First-principles data

## hafnium zirconate (HfZrO$_4$) (Pc, no. 7), Mg–La complex ($\mathrm{Mg_{Hf}}$–$\mathrm{La_{Hf}}$), polar orthorhombic phase, Hf and Zr in alternate (001) planes, charge 0, spin 1/2, about C1 symmetry, nucleus: La with 8 O at 2.20 to 2.98 Å, part of the defect, 4.46 Å from the atom with the most spin
r2SCAN on HSE06 geometries results
remark: a lower, rearranged state exists
Voronoi atomic spin population ρ: 0.001 electrons

## hydroxylated anatase TiO$_2$ (001) facet with 4.7 singly coordinated OH groups per nm², surface Ti atom (bonded to 6 O; 1.5 Å below the adsorbate-free surface's top heavy atom) beside intact adsorbed MoO2Cl2, at a coverage of 0.78/nm²
PBEsol ΔSCF on r2SCAN+rVV10 geometries results
remark: its lab check passed, but had no case like this; the real surface's full reconstruction is left out; less sure for a transition metal in a compound
ΔBE(Ti 2p3/2) vs. the substrate peak: -0.13 eV

## Cl diffusion along the coincidence interface of Ir(111) with two sheets of graphene, 13:16 coincidence cell, 13.9° rotation, graphene strained -0.5% and -0.5%
RPBE+D4 results
remark: the same calculation in r2SCAN missed its lab check; an idealized interface; its electronic state is unsure; its dispersion energy is unsure
substitutional chlorine–iridium vacancy pair energy relative to the most stable chlorine state there: 1.60 eV
relative energy of the Cl interstitial or interstitialcy, referenced to the most stable Cl state there: 0.00 eV

## a-InGaO (In:Ga = 1:5), O atom (neighbours Ga at 1.87 Å (which has 4 O), Ga at 1.90 Å (4 O), Ga at 2.03 Å (3 O); 2.57 Å from the defect) at an O vacancy holding one H (charge -1; as H on metal; the missing O was bonded to 1 In and 2 Ga; nearest metals In at 1.9 Å, Ga at 2.0 Å, Ga at 2.8 Å, Ga at 3.5 Å and Ga at 3.6 Å)
LAK on r2SCAN geometries results
remark: such values missed their lab check; a learned potential made the glass; it may ionize in a larger cell; metals trap two of the electrons, and in HSE06 such forms are almost never as stable as charge +1
C_Q (e²qQ/h) of ¹⁷O: 4.65 MHz
η$_Q$: 0.46

## CH2CH adsorbed on Rh(100)
optB88-vdW//rev-vdW-DF2 results
remark: the same calculation in rev-vdW-DF2 missed its lab check
formation energy relative to CH$_4$(g) and H$_2$(g): 1.34 eV

## Hf$_{0.75}$Zr$_{0.25}$O$_2$ in the tetragonal P42/nmc phase with 3.12% titanium substitution on the cation sublattice, zero stress, one Hf$_{23}$Zr$_8$TiO$_{64}$ special quasirandom structure (SQS)
r2SCAN+rVV10 results
effective coordination number of titanium: 4.1
average bond length l$_{av}$ of Ti: 1.879 Å
effective coordination number of hafnium: 6.6
average bond length l$_{av}$ of Hf: 2.136 Å
effective coordination number of zirconium: 6.7
average bond length l$_{av}$ of Zr: 2.153 Å

## clean MgO(100) surface, reaction Mg* + 2 HCl(g) + CH3CN(g) → Mg vacancy holding 2 H + MgCl2(CH3CN)(g) at a top Mg atom (originally bonded to 5 O), 1.41 nm² supercell
r2SCAN+rVV10 results
remark: not checked against measurements
overall ΔE per removed atom: -0.08 eV

## vitreous MgSiO$_3$, one N2 molecule, site of lowest insertion energy in one supercell, nearest atom of the unperturbed glass 2.6 Å from its center, tightest contact N–Mg 2.19 Å
r2SCAN on r2SCAN+rVV10 geometries results
remark: not checked against measurements; a learned potential made the glass; bonds of the glass change
solution energy (relative to the free gas, negative if bound): 0.56 eV

## reaction Me-amd* → CH3NC(CH3)NCH2* + H* on Sc/Si-terminated ScSi(010) (axes c < a < b), Me-amd: N,N'-dimethylacetamidinate
optB88-vdW//rev-vdW-DF2 results
remark: the same calculation in rev-vdW-DF2 missed its lab check
activation energy (E$_a$) relative to the adsorbed reactant state: 1.45 eV

## tantalum(IV) carbide (TaC) (Fm$\bar{3}$m, no. 225), freestanding 1.93-nm-thick (111)-oriented thin film, 15 atomic layers, Ta-terminated on both sides, T = 300 K, transport along [1$\bar{2}$1]
PBEsol + non-self-consistent spin-orbit coupling on rescaled r2SCAN geometries results
remark: not checked against measurements
G$_{ball}$/W: 13.0 G₀/nm
specific ballistic conductance G$_b$/A: 0.522 ×10¹⁵ S/m²
ballistic conductance per area normalized to the bulk value: 0.470
relative conductivity σ/σ$_{bulk}$ (constant-τ approximation, same τ for both): 0.257

## Pca2₁ HfO$_2$ with 12.5% Ce on the cation sites, -2% biaxially strained (001) film, disorder represented by a single Hf$_{28}$Ce$_4$O$_{64}$ SQS, concerted polarization flip along the tetragonal pathway
HSE06 on r2SCAN+rVV10 geometries results
computed E$_{gap}$ (at the transition state): 4.1 eV

## cod* + O* → cyclo[CH$_2$CH$_2$CHCHCH$_2$CHCHCH]* + OH* step on an Ir(100) slab, cod: 1,5-cyclooctadiene
harmonic transition-state theory on r2SCAN+rVV10//rev-vdW-DF2 results
remark: the same calculation in rev-vdW-DF2 missed its lab check on barriers
log10 of the forward rate constant in s⁻¹ at 200 °C, per site at unit coverages: 3.3
log10 of the forward rate constant in s⁻¹ at 300 °C, per site at unit coverages: 4.9
log10 of the forward rate constant in s⁻¹ at 400 °C, per site at unit coverages: 6.1
300 °C reverse rate constant per site at unit coverages, log10(k/s⁻¹): -2.2

## gaseous V(NtBu)H3, name: (tert-butylimido)trihydridovanadium
G0W0@ωB97X-D3(BJ)//ωB97X-D3(BJ) results
remark: not checked against measurements
binding energy of the occupied level numbered 1 from the HOMO, degenerate sets counted once: 10.4 eV
binding energy of the occupied level numbered 2 from the HOMO, degenerate sets counted once: 10.6 eV
binding energy of the occupied level numbered 3 from the HOMO, degenerate sets counted once: 11.6 eV
binding energy of the occupied level numbered 4 from the HOMO, degenerate sets counted once: 12.6 eV
binding energy of the occupied level numbered 5 from the HOMO, degenerate sets counted once: 12.9 eV
binding energy of the occupied level numbered 6 from the HOMO, degenerate sets counted once: 13.4 eV

## acid-promoted In-O bond hydrolysis of In(OH)$_2$(H$_2$O)-OSi(OH)$_3$ by H$_3$O⁺ in aqueous solution (cluster model of In silicate), 3 extra explicit H2O, [etchant] = 1 M, hydrolysis pathway
ωB97M-V/C-PCM//B3LYP-D4 results
remark: this method missed its lab check; a lower path may exist; the metal has fewer neighbors than in many solids, so may react far more easily than its film; the metal may hold too few waters; ωB97M-V's barriers on metals are below measured ones; forms with a further bridge, which can be much lower, were left out
decadic logarithm of the Eyring–Polanyi rate per bond in s⁻¹ at 25 °C with etchant at 1 mol dm⁻³: 4.7

## adsorbate-free W (110) facet, O atom (in C8H10O2Ru; bonded to C, and to W of the surface) of the adsorbed product of the step Ru(dmbd)(CO)3 → Ru(dmbd)(CO)2* + CO* (dmbd = 2,3-dimethylbutadiene), at a coverage of 0.88/nm²
RPBE ΔSCF on r2SCAN+rVV10 geometries results
remark: its lab check passed, but had no case like this; the product may have lower forms
E$_B$(O 1s) (E$_F$ = 0, calibrated to one experimental line): 530.71 eV

## the gas-phase ion-pair formation e⁻ + YCl2(NiPr2) → YCl(NiPr2)⁺ (rearranged) + Cl⁻ + e⁻
r2SCAN-D4//ωB97X-D3(BJ) results
remark: not checked against measurements
thermochemical threshold E$_{th}$(0 K): 7.15 eV

## wurtzite zinc monoxide, Li–N complex ($\mathrm{Li_{i}}$–$\mathrm{N_{O}}$), charge-state-specific ground-state geometry
DD-r2SCAN results
remark: not checked against measurements
(+/0) level relative to the valence band maximum: 1.35 eV
shift per unit pressure of the (+1/0) defect level measured from the valence band edge, E$_T$ − E$_V$: -11 meV/GPa
shift per unit pressure of the (+1/0) trap depth measured from the conduction band edge, E$_C$ − E$_T$: 26 meV/GPa

## subsurface interstitial H under the Si/Ti-terminated Ti5Si3(0001) surface, 2.1 H atoms/nm², most stable site 2.15 to 4.3 Å deep
rev-vdW-DF2 results
ν$_{min}$(H) (lowest of 3 modes, fixed host): 667 cm-1
median of the three hydrogen vibration frequencies in the rigid-lattice approximation: 675 cm-1
highest of the three H normal-mode frequencies in a rigid host: 695 cm-1

## c-boron nitride, vacancy–C complex ($\mathrm{Vac_{B}}$–$\mathrm{C_{B}}$), charge 0, spin 1, about Cs symmetry, nucleus: C with 4 N at 1.40 to 1.53 Å, part of the defect, 4.04 Å from the atom with the most spin
PBEsol on HSE06 geometries results
isotropic HFCC for ¹³C: -0.30 MHz
¹³C anisotropic hyperfine parameter b (A∥ = a + 2b): 0.36 MHz
Voronoi atomic spin population ρ: 0.000 electrons

## interstitial H in the near-interface region of the Al$_2$O$_3$/Al$_{0.25}$Ga$_{0.75}$N(0001) system, 5.0 Å into the Al0.25Ga0.75N from interface 2, the N face, (000-1), of Al0.25Ga0.75N against Al2O3, bonded to 1 N at charge +1, bonded to 2 Al + 1 Ga at charge -1
HSE results
remark: one site in one model; this method missed its lab check
one third of the trace of the 1H hyperfine tensor A, atom with the most spin, charge state 0: 1156.3 MHz

## a Si dangling bond (backed by two Si and one O) near the interface of HfO2/SiO2 on Si(001) (model 2), 0.5 Å into the Si from interface 1, the upper (001) face of Si against SiO2, total charge 0, reaction: Si• + NH3 → Si-NH2 + H
HISS results
remark: one path at one site in one model; the bonds that change differ from those named; the released atom ends up bonded, not free; not checked against measurements
back-reaction barrier, E$_b$,rev: 1.71 eV

## the aqueous cleavage of the Si-Si bond of Si(SiH3)F2-SiH3 (a cluster model of silicon) by F⁻, 6 further explicit waters, etchant at 1 mol/L, associative path
ωB97M-V/C-PCM//B3LYP-D4 results
remark: this method missed its lab check; the change with temperature is unreliable
decadic logarithm of the Eyring–Polanyi rate per bond in s⁻¹ at 80 °C with etchant at 1 mol dm⁻³: 2.9

## aqueous oxidation of the Si-Si bond of SiH2-SiH2 in the ring SiH2(SiH2)5 (a cluster model of amorphous silicon) by H2O2, 3 additional explicit water molecules, 1 M etchant, stepwise oxidation, alternative to the lowest pathway found
r2SCAN-D4/SMD//B3LYP-D4 results
remark: this method missed its lab check
effective activation Gibbs energy at 25 °C (maximum rise above the lowest preceding minimum, reactants included): 91.2 kJ/mol

## gas-phase ligand exchange Sc(Me-amd)Cp2 + BH3 → ScHCp2 + BH2N(C(CH3)(NCH3))(CH3), Me-amd: N,N'-dimethylacetamidinate
r2SCAN-D4//ωB97X-D3(BJ) results
remark: not checked against measurements
enthalpy of the singlet transition state for step 2 of 2 relative to the separated reactants at 298 K: 44.2 kJ/mol